Simulation summary

When hydroxylated monoclinic HfO2(001), with 7.6 bridging OH per nm², after replacing 7.6 OH per nm² by Cl (1.05 nm² cell) is calculated with r2SCAN+rVV10, the mean Bader charge before modification of surface Hf bonded to 2 Cl of the added atoms is 2.71 e, the mean net atomic charge (Bader) after modification, surface Hf with 2 added Cl neighbours is 2.64 e, the average backbond length to O before the modification for surface Hf bound to 2 of the added Cl (intact backbonds only) is 2.154 Å and the mean bond distance from surface Hf carrying 2 added Cl to its back-bonded O neighbours, intact bonds, after modification is 2.086 Å.
We ran r2SCAN+rVV10 on α-cristobalite SiO2(101) with 4.9 F per nm², after adsorbing 4.9 HF per nm² (1.63 nm² cell) (remark: a rebuilt layer, which a real surface needn't reach) and found that its pre-modification mean Bader charge, lifted surface O bonded to 1 added H is -1.68 e, its mean net Bader charge after modification, lifted surface O atoms bonded to 1 added H atoms is -1.46 e, its ⟨d(O–Si)⟩ before modification (unbroken back bonds, lifted surface O bound to 1 added H) is 1.610 Å and its average length of the intact O–Si back bonds after surface modification (lifted surface O bonded to 1 added H) is 1.626 Å.
When α-Al2O3(0001) following HF adsorption on the bare surface to θ = 15.3 nm⁻² (lateral cell area of 1.37 nm²) is calculated with r2SCAN+rVV10 (remark: a rebuilt layer, which a real surface needn't reach), the mean Bader charge before modification of surface Al bonded to 3 F of the added atoms is 2.55 e, the mean net atomic charge (Bader) after modification, surface Al with 3 added F neighbours is 2.62 e, the average backbond length to O before the modification for surface Al bound to 3 of the added F (intact backbonds only) is 1.687 Å and the mean bond distance from surface Al carrying 3 added F to its back-bonded O neighbours, intact bonds, after modification is 1.849 Å.